DFT results

Zn2CaN2 (space group P-3m1) by DFT-r2SCAN -> lowest formation energy of an A_B + B_A antisite defect pair 3.09 eV